Relaxed structures from a DFT study of interstitial F next to interstitial O in Ge (Fd-3m); at the measured lattice

They can include metastable forms, forms that only their symmetry keeps from distorting, and reference structures, such as a clean host or a free molecule. Many lattices were held, and may come from another functional. Learned potentials proposed many of the starting structures, and made any amorphous part.

A supercell with the defect (1 F, 64 Ge and 1 O atoms, charge -1), relaxed in r2SCAN:
66
Lattice="-11.3141 0.0001 0 -0.0001 11.3155 0 0 0 -11.3156" pbc="T T T"
F -10.736 9.559 -10.703
Ge -4.951 0.726 -10.61
Ge -2.094 3.503 -10.617
Ge -7.692 3.612 -10.579
Ge -4.955 6.347 -10.606
Ge -10.599 6.376 -10.603
Ge -2.227 9.104 -10.609
Ge -7.771 9.189 -10.626
Ge -10.388 1.018 -10.38
Ge -6.349 2.131 -9.166
Ge -3.521 4.929 -9.22
Ge -9.17 4.985 -9.18
Ge -6.345 7.797 -9.208
Ge -0.714 7.793 -9.207
Ge -9.215 10.572 -9.211
Ge -3.529 10.625 -9.215
Ge -0.659 2.265 -9.063
Ge -7.808 0.698 -7.802
Ge -2.085 0.713 -7.795
Ge -4.926 3.542 -7.77
Ge -2.114 6.35 -7.805
Ge -7.761 6.399 -7.766
Ge -10.621 9.185 -7.757
Ge -4.942 9.216 -7.791
Ge -10.571 3.638 -7.672
Ge -3.514 2.113 -6.369
Ge -6.356 4.955 -6.361
Ge -3.543 7.758 -6.404
Ge -6.388 10.624 -6.402
Ge -0.703 10.611 -6.351
Ge -9.171 2.132 -6.346
Ge -0.727 4.99 -6.318
Ge -9.203 7.786 -6.341
Ge -5.004 0.72 -5.003
Ge -7.774 9.21 -4.956
Ge -2.154 9.179 -4.988
Ge -10.613 0.729 -4.943
Ge -7.771 3.543 -4.93
Ge -2.102 3.512 -4.928
Ge -10.612 6.359 -4.93
Ge -4.944 6.365 -4.949
Ge -0.726 7.771 -3.574
Ge -3.638 10.582 -3.645
Ge -6.354 2.13 -3.523
Ge -0.735 2.073 -3.489
Ge -9.216 4.924 -3.52
Ge -3.529 4.937 -3.538
Ge -6.393 7.756 -3.545
Ge -9.182 10.636 -3.547
Ge -2.226 0.589 -2.217
Ge -10.584 9.145 -2.211
Ge -7.765 0.717 -2.099
Ge -10.607 3.501 -2.091
Ge -4.921 3.521 -2.097
Ge -7.793 6.337 -2.117
Ge -2.116 6.35 -2.121
Ge -4.978 9.171 -2.149
Ge -0.88 10.346 -0.871
Ge -3.493 2.07 -0.731
Ge -9.064 2.229 -0.678
Ge -0.688 4.947 -0.695
Ge -6.327 4.97 -0.72
Ge -3.593 7.732 -0.73
Ge -9.193 7.781 -0.726
Ge -6.345 10.604 -0.706
O -0.366 0.602 -0.221

A supercell with the defect (1 F, 64 Ge and 1 O atoms, charge -1), relaxed in HSE06:
66
Lattice="-11.3141 0.0001 0 -0.0001 11.3155 0 0 0 -11.3156" pbc="T T T"
F -10.726 9.55 -10.71
Ge -4.952 0.722 -10.608
Ge -2.098 3.506 -10.613
Ge -7.693 3.614 -10.581
Ge -10.606 6.371 -10.605
Ge -4.952 6.351 -10.605
Ge -2.223 9.11 -10.602
Ge -7.771 9.189 -10.622
Ge -10.383 1.014 -10.39
Ge -6.352 2.13 -9.17
Ge -3.521 4.935 -9.215
Ge -9.177 4.98 -9.184
Ge -6.348 7.793 -9.206
Ge -0.712 7.791 -9.204
Ge -9.208 10.577 -9.209
Ge -3.534 10.622 -9.207
Ge -0.661 2.257 -9.069
Ge -7.805 0.7 -7.797
Ge -2.092 0.715 -7.79
Ge -4.932 3.542 -7.773
Ge -7.768 6.394 -7.77
Ge -2.113 6.353 -7.798
Ge -10.618 9.189 -7.761
Ge -4.946 9.209 -7.786
Ge -10.575 3.631 -7.676
Ge -3.519 2.119 -6.367
Ge -6.361 4.955 -6.364
Ge -3.542 7.761 -6.398
Ge -6.389 10.619 -6.399
Ge -0.704 10.611 -6.355
Ge -9.175 2.129 -6.348
Ge -0.726 4.987 -6.319
Ge -9.201 7.789 -6.347
Ge -5.005 0.719 -5.004
Ge -7.776 9.207 -4.951
Ge -2.152 9.183 -4.984
Ge -10.616 0.724 -4.944
Ge -7.774 3.542 -4.933
Ge -2.106 3.515 -4.926
Ge -10.608 6.36 -4.936
Ge -4.949 6.365 -4.95
Ge -0.725 7.768 -3.579
Ge -3.633 10.59 -3.641
Ge -6.357 2.128 -3.526
Ge -0.734 2.075 -3.491
Ge -9.21 4.931 -3.522
Ge -3.533 4.941 -3.537
Ge -6.389 7.761 -3.542
Ge -9.189 10.63 -3.544
Ge -2.219 0.59 -2.209
Ge -10.587 9.133 -2.208
Ge -7.77 0.715 -2.102
Ge -10.607 3.507 -2.097
Ge -4.923 3.518 -2.099
Ge -7.787 6.34 -2.114
Ge -2.121 6.357 -2.122
Ge -4.974 9.178 -2.146
Ge -0.871 10.345 -0.866
Ge -3.494 2.071 -0.727
Ge -9.063 2.236 -0.684
Ge -0.696 4.947 -0.7
Ge -6.322 4.97 -0.719
Ge -3.591 7.741 -0.725
Ge -9.192 7.778 -0.719
Ge -6.35 10.606 -0.707
O -0.327 0.588 -0.246

A supercell with the defect (1 F, 64 Ge and 1 O atoms, charge -1), relaxed in PBEsol:
66
Lattice="-11.3141 0.0001 0 -0.0001 11.3155 0 0 0 -11.3156" pbc="T T T"
F -10.725 9.532 -10.681
Ge -4.952 0.723 -10.609
Ge -2.095 3.507 -10.615
Ge -7.694 3.602 -10.584
Ge -4.958 6.346 -10.604
Ge -10.601 6.37 -10.606
Ge -2.226 9.096 -10.601
Ge -7.763 9.186 -10.627
Ge -10.393 1.024 -10.382
Ge -6.352 2.127 -9.166
Ge -3.522 4.934 -9.219
Ge -9.174 4.974 -9.189
Ge -6.343 7.795 -9.204
Ge -0.703 7.793 -9.205
Ge -9.231 10.558 -9.23
Ge -3.53 10.621 -9.213
Ge -0.66 2.278 -9.056
Ge -7.824 0.691 -7.817
Ge -2.086 0.712 -7.798
Ge -4.928 3.541 -7.774
Ge -7.765 6.39 -7.774
Ge -2.113 6.355 -7.805
Ge -4.941 9.214 -7.786
Ge -10.571 3.646 -7.66
Ge -10.616 9.181 -7.748
Ge -9.171 2.128 -6.351
Ge -3.513 2.115 -6.372
Ge -6.357 4.954 -6.366
Ge -3.539 7.761 -6.4
Ge -6.394 10.625 -6.412
Ge -0.701 10.613 -6.353
Ge -0.731 5 -6.31
Ge -9.195 7.78 -6.342
Ge -5.011 0.722 -5.012
Ge -4.946 6.366 -4.952
Ge -7.767 9.204 -4.957
Ge -2.15 9.185 -4.986
Ge -10.613 0.728 -4.945
Ge -7.772 3.542 -4.936
Ge -2.104 3.511 -4.927
Ge -10.61 6.367 -4.923
Ge -3.637 10.592 -3.65
Ge -0.721 7.785 -3.566
Ge -9.178 10.632 -3.555
Ge -6.352 2.134 -3.527
Ge -0.731 2.076 -3.49
Ge -9.21 4.927 -3.524
Ge -3.53 4.939 -3.54
Ge -6.384 7.76 -3.541
Ge -2.223 0.595 -2.213
Ge -10.573 9.153 -2.199
Ge -7.762 0.712 -2.11
Ge -10.604 3.505 -2.096
Ge -4.918 3.52 -2.095
Ge -7.788 6.337 -2.118
Ge -2.117 6.355 -2.125
Ge -4.967 9.177 -2.147
Ge -0.886 10.346 -0.867
Ge -3.49 2.071 -0.725
Ge -9.064 2.222 -0.692
Ge -0.692 4.948 -0.701
Ge -6.327 4.966 -0.72
Ge -3.593 7.73 -0.728
Ge -9.187 7.777 -0.72
Ge -6.343 10.605 -0.71
O -0.416 0.614 -0.19

A supercell with the defect (1 F, 64 Ge and 1 O atoms, charge -1), relaxed in RPBE:
66
Lattice="-11.3141 0.0001 0 -0.0001 11.3155 0 0 0 -11.3156" pbc="T T T"
F -10.711 9.508 -10.672
Ge -4.951 0.724 -10.609
Ge -2.09 3.501 -10.613
Ge -7.691 3.603 -10.583
Ge -4.956 6.343 -10.603
Ge -10.6 6.366 -10.606
Ge -2.219 9.1 -10.603
Ge -7.754 9.182 -10.624
Ge -10.39 1.012 -10.374
Ge -6.349 2.127 -9.165
Ge -3.52 4.928 -9.221
Ge -9.172 4.973 -9.188
Ge -6.336 7.792 -9.2
Ge -0.702 7.791 -9.202
Ge -9.219 10.549 -9.216
Ge -3.527 10.622 -9.215
Ge -0.653 2.278 -9.048
Ge -7.822 0.697 -7.817
Ge -2.083 0.712 -7.8
Ge -4.926 3.541 -7.771
Ge -7.764 6.391 -7.774
Ge -2.116 6.353 -7.808
Ge -4.937 9.217 -7.785
Ge -10.567 3.653 -7.654
Ge -10.615 9.177 -7.739
Ge -3.51 2.114 -6.373
Ge -6.358 4.954 -6.366
Ge -3.539 7.76 -6.402
Ge -6.398 10.623 -6.415
Ge -0.703 10.613 -6.351
Ge -9.168 2.13 -6.35
Ge -0.734 5.006 -6.308
Ge -9.192 7.777 -6.336
Ge -5.017 0.727 -5.021
Ge -4.945 6.366 -4.952
Ge -7.766 9.204 -4.954
Ge -2.148 9.181 -4.986
Ge -10.612 0.729 -4.947
Ge -7.769 3.542 -4.934
Ge -2.103 3.513 -4.929
Ge -10.609 6.367 -4.918
Ge -3.653 10.582 -3.665
Ge -0.718 7.787 -3.56
Ge -9.18 10.633 -3.554
Ge -6.351 2.133 -3.524
Ge -0.729 2.079 -3.493
Ge -9.213 4.921 -3.523
Ge -3.53 4.94 -3.541
Ge -6.385 7.758 -3.54
Ge -2.252 0.611 -2.243
Ge -10.576 9.163 -2.191
Ge -7.762 0.71 -2.11
Ge -10.605 3.5 -2.091
Ge -4.919 3.524 -2.096
Ge -7.792 6.337 -2.122
Ge -2.115 6.355 -2.125
Ge -4.967 9.174 -2.144
Ge -0.924 10.37 -0.902
Ge -3.495 2.076 -0.725
Ge -9.063 2.216 -0.687
Ge -0.693 4.946 -0.701
Ge -6.33 4.97 -0.724
Ge -3.59 7.729 -0.726
Ge -9.186 7.778 -0.719
Ge -6.342 10.605 -0.71
O -0.429 0.633 -0.195
